Calculated properties

crystal  symmetry  system  method  remark  result
N on O's site near the interface of amorphous SiO2 on amorphous InGaZnO4  -  2.5 Å into the amorphous InGaZnO4 from interface 1, at a site bonded to 1 Ga + 1 In + 1 Zn  r2SCAN  one site in one model; a metastable level in HSE06; the glass itself may hold the carrier; a nearby site is lower; a lower state of another sort isn't counted; includes a wider rearrangement of the stack; not converged with the cell's size; the same calculation in HSE06 missed its lab check  trap energy ET − EV for the +3/+2 transition, with respect to the a-InGaZnO4 valence band 0.38 eV
6-atom Zn cluster on a free-standing MoS2 monolayer with 1/16 of the top-layer S atoms removed  -  lowest flat-lying form  r2SCAN+rVV10  -  closest Zn···Zn contact within the cluster 2.45 Å; shortest distance to a surface S atom 2.45 Å; cluster charge by Bader (QTAIM) partitioning 1.46 e; total Hirshfeld spin moment of the cluster 0.0 Bohr magnetons; energy to detach the cluster from the support with its shape held frozen (positive if bound) 3.30 eV
β-silicon nitride  P6_3/m, #176  Ga(Si) defect, neutral, 1 unpaired electron, 1e20 defects/cm³, averaged over directions  HSE06 (partly with r2SCAN force constants) + T-matrix and Boltzmann transport  the same calculation in r2SCAN missed its lab check; leaves out scattering by the defect's spin or reorientation; may not be converged in the phonon mesh; this method makes the pure crystal's conductivity far too high  lattice thermal conductivity at room temperature with defect scattering from the mass difference only 127 W/(m K); LTC at room temperature with the defect modelled solely by changes in interatomic force constants 115 W/(m K)
niobium (Nb)  Im-3m, #229  H-N interstitial pair, 108-site supercell, 2.58 Å apart, sharing 2 host neighbours, H beside 4 Nb, N beside 6 Nb  RPBE on rescaled r2SCAN geometries  not checked against measurements; the interaction reaches far, so further shells and periodic images may matter  Eb (positive if bound) -0.097 eV
cubic yttrium oxide  -  H(i)-Ca(Y) complex, charge -1, spin 1/2, on the Y site with 6 O at a mean 2.28 Å, about C1 symmetry, nucleus: O with 4 Y at 2.26 to 2.31 Å and 1 H at 2.50 Å, 2.5 Å from the atom with the most spin  HSE06  this charge is never the stable one  p-projected spin magnetization within the atom's PAW sphere 0.044 electrons
homogeneous gas-phase protolytic reaction between WH3(O)Cl and H2 producing WH4(O) and HCl  -  -  collision-limit rate theory on CCSD(T)//ωB97X-D3(BJ)  the same calculation in ωB97M-V missed its lab check on rates; no saddle was found, and the real rate may be far lower  log10 of an upper limit on the rate constant (cm³ molecule⁻¹ s⁻¹) at 100 °C in the high-pressure limit -34.0; log10 of an upper limit on the rate constant (cm³ molecule⁻¹ s⁻¹) at 200 °C in the high-pressure limit -28.5; log10 of an upper limit on the rate constant (cm³ molecule⁻¹ s⁻¹) at 300 °C in the high-pressure limit -24.9; log10 of an upper limit on the rate constant (cm³ molecule⁻¹ s⁻¹) at 400 °C in the high-pressure limit -22.4
H interstitial in an amorphous In-W mixed oxide (In:W = 5:1 by moles of metal)  -  165-atom sample no. 3  HSE06 (relaxed in HSE06) + transition-state theory with r2SCAN prefactors  a learned potential made the glass; the activation energy is too high, to judge by measurements on In-Ga-Zn oxides  diffusion activation energy of the defect (charge state +1, 100–400 °C) 1.11 eV; lg(D0 / cm² s⁻¹), charge state +1, Arrhenius fit over 100–400 °C -1.7
amorphous InGaZnO4 of low density (5.53 g/cm³)  -  O atom (of a hydroxyl; neighbours Ga at 2.01 Å (which has 5 O), Zn at 2.02 Å (5 O), Ga at 2.21 Å (5 O); H at 0.976 Å; 0.98 Å from the defect) at two interstitial H from a split H2 (charge 0; as one H on metal and a hydroxyl; the metals nearest to either H are Zn at 1.6 Å, Ga at 2.4 Å, Zn at 2.5 Å, Ga at 2.6 Å and Zn at 2.7 Å)  r2SCAN  not checked against measurements; a learned potential made the glass; with the core hole its sign may differ  initial-state O 1s binding energy relative to the average for oxygen in the defect-free film 0.84 eV; defect-induced initial-state shift in the O 1s binding energy of the same atom 1.61 eV
monoclinic ZrO2  P21/c  Rh on Zr's site, charge -2, spin 1/2, about C1 symmetry, nucleus: Zr with 7 O at 1.98 to 2.27 Å, 3.26 Å from the atom with the most spin  r2SCAN on HSE06 geometries  hardly checked against measurements for such a metal; this charge is never the stable one; the isotropic part lacks core polarization; in a test radical the isotropic part was over 25% off the all-electron value  b(⁹¹Zr) (axial hf coupling, A∥ = a + 2b) 0.35 MHz
a-In–Ga–Zn–O with cation ratio In:Ga:Zn = 3:2:1  -  O atom (of those within 4 Å) whose 1s level changes most at an O vacancy holding one H (charge +1)  HSE06 on r2SCAN geometries  such values missed their lab check; a learned potential made the glass; some sites include a lasting rearrangement of the glass  ¹⁷O NMR quadrupolar coupling magnitude abs(C_Q), averaged over the 5 sites with 3 O–In and 1 O–Ga bonds each 2.54 MHz; ¹⁷O NMR quadrupolar coupling magnitude abs(C_Q), averaged over the 3 sites with 1 O–In and 2 O–Ga bonds each 4.85 MHz; mean ¹⁷O abs(C_Q), 3 sites bonded to 1 In, 2 Ga and 1 Zn 2.25 MHz
alpha-alumina  -  V(O)-F(O) complex, net spin 0 μB at charge -1 and 1 μB at charge -2  HSE06  the same atoms are lower as another defect  generalised configuration coordinate offset ΔQ between the -1 and -2 charge states 1.89 amu^½ Å; maximum atomic displacement between charge states -1 and -2 0.21 Å
hydroxylated monoclinic HfO2(-111), with 2.3 terminal OH and 2.3 bridging OH per nm²  -  reaction O-H* + O-GaMe2* → (O)2GaMe* + CH4 (later ligand exchange; following O-H* + GaMe3 → O-GaMe2* + CH4; the grafted Ga is bonded to one O and one OH of the surface), 1.31 nm² cell  transition-state theory on HSE06-D3(BJ)//r2SCAN+rVV10  r2SCAN+rVV10 missed its lab check on barriers  log₁₀(k/s⁻¹) for barrier crossing at 100 °C -8.4; log₁₀(k/s⁻¹) for barrier crossing at 200 °C -3.9; log₁₀(k/s⁻¹) for barrier crossing at 300 °C -0.9; log₁₀(k/s⁻¹) for barrier crossing at 400 °C 1.2
amorphous SiO2 with 4.1 F per nm²  -  ligand transfer F* + Al(C2H5)3 → C2H5* + AlF(C2H5)2, which hands C2H5 to a top Si atom (originally bonded to 3 O and 1 F), 1.45 nm² cell  ωB97M-V//r2SCAN+rVV10 with a CCSD(T) cluster correction  not checked against measurements; one patch of a glass that a learned potential made; the surface is metastable, as it has a lower form  adsorption energy E_ads prior to reaction, with negative values for exothermic adsorption -0.75 eV; ΔE_rxn (separated reactants → separated products) -0.78 eV; reaction energy from the separated reactants to the adsorbed products, before desorption -1.17 eV; ΔE_des of the gaseous product 0.39 eV
clean GaP(001)-2×4 with mixed dimers  -  reaction Sb(CH3)3(g) → Sb(CH3)2* + CH3* (dissociative adsorption; Sb(CH3)2 goes to the P atom and CH3 to the Ga atom) at the two atoms of one dimer (bare Ga and bare P), 2.36 nm² cell  r2SCAN+rVV10  -  equilibrium length of the product's newly created Sb-P bond 2.48 Å; equilibrium length of the product's newly created C-Ga bond 1.99 Å
a-Ga-Zn-O (cation ratio Ga:Zn = 5:1)  -  Ga atom (neighbours O at 1.87, 1.88, 1.90, 1.95 and 2.25 Å; nearest metal Ga at 2.89 Å; 2.99 Å from the defect) at an O vacancy with one H 2.9 Å away (charge 0; as H on metal; the missing O was bonded to 3 Ga; the metals nearest to the vacant site are Ga at 1.7 Å, Ga at 1.8 Å, Ga at 2.2 Å, Ga at 3.4 Å and Ga at 3.4 Å)  r2SCAN  a learned potential made the glass; this form is never the stable one in HSE06  l = 0 component of the spin population in the atom's PAW augmentation sphere 0.005 electrons; p-projected spin density integrated over the atomic PAW sphere 0.005 electrons; spin-up minus spin-down d occupation in the atom's PAW sphere 0.001 electrons
O vacancy with added H near the interface of monoclinic HfO2(001) on amorphous SiO2  -  2.5 Å into the monoclinic HfO2 from interface 1  HSE06  one site in one model; this method missed its lab check  one third of the trace of the 177Hf hyperfine tensor A, atom with the most spin, charge state 0 -11.9 MHz